compound & system & method & remark & quadrupole coupling C_Q of ¹⁷O [MHz] \\
\hline
amorphous InGaZnO4 cooled from the melt at 270 K/ps & O atom (bonded to 1 In and 2 Ga at 1.87 to 2.23 Å), melt-quench model no. 1, without defects & LAK on r2SCAN geometries & such values missed their lab check; a learned potential made the glass & 3.41 \\